Compound & Symmetry & System & Functional & Remark & Result \\
\hline
Pt$_2$B & No. 194 & at the r2SCAN equilibrium geometry & r²SCAN+SOC + Boltzmann transport with a constant relaxation time & the same calculation in r2SCAN missed its lab check on Hall coefficients for a constant mean free path; the lattice has imaginary phonons at 295 K in one or more functionals & ordinary R$_H$ at 295 K (H ∥ a, low-field limit, negative if electron-like) 0.197 ×10⁻¹⁰ m³/C; ordinary weak-field Hall coefficient at 295 K with the field along the c axis (negative for electron-like carriers) 0.652 ×10⁻¹⁰ m³/C; orientationally averaged weak-field ordinary Hall coefficient at 295 K 0.349 ×10⁻¹⁰ m³/C \\
the gas-phase ion-pair formation e⁻ + WFCl → WCl⁺ + F⁻ + e⁻ & - & - & r²SCAN-D4//ωB97X-D3(BJ) & not checked against measurements; a ground state's spin is unsure & thermochemical threshold E$_{th}$(0 K) 10.36 eV \\
an extra Mg atom in amorphous MgAl2O4 & - & Fermi level at mid-gap & PBEsol on r²SCAN geometries & not checked against measurements; a learned potential made the glass & lowest-energy charge state 2 e \\
aqueous [RuO4] & - & tetrahedral, singlet & ωB97M-V/SMD//B3LYP-D4 with no outer waters & - & Ru IAO atomic charge 2.08 e; ⟨q$_{IAO}$(O$_{oxo}$)⟩ -0.52 e \\
Ag on Sn's site in free-standing monolayer SnO & - & - & HSE06 & such values missed their lab check & ε(0/+1) − E$_v$ 0.37 eV; E$_c$ − ε(0/+1) 3.62 eV; defect level ε(+1/0) with respect to the vacuum level -5.73 eV; ε(-1/0) − E$_v$ 1.02 eV; E$_c$ − ε(-1/0) 2.97 eV; defect level ε(0/-1) with respect to the vacuum level -5.08 eV \\
c-Si & - & H–H defect pair ($\mathrm{H_{i}}$–$\mathrm{H_{i}}$), charge 0, nearly D2d symmetry, atom: one of the defect's two H, with 1 H as neighbours & r²SCAN & - & single-atom spring constant k$_{max}$ along the stiffest direction with all other atoms clamped 27.4 eV/Å²; middle eigenvalue of the on-site force-constant matrix with all other atoms held fixed 1.29 eV/Å²; self-force constant along the softest principal axis with the rest of the lattice frozen 0.83 eV/Å²; harmonic zero-point energy difference (H minus D) 56 meV \\
S/Rh(111) penetration TS & - & θ_S = 1.8 atoms/nm², between the lowest energy minima in the depth ranges 0–2.15 Å and 2.15–4.3 Å & rev-vdW-DF2 & the saddle leads to a state with a displaced host atom & maximum host-atom displacement 1.84 angstrom; elastic energy of the host crystal 5.78 eV \\
cubic BAs & No. 216 & interstitial Si ($\mathrm{Si_{i}}$), charge state +2 & HSE06 & from a small supercell, whose images affect the defect strongly & diagonal element of the isotropic on-site force-constant matrix of Si 12.9 eV/Å² \\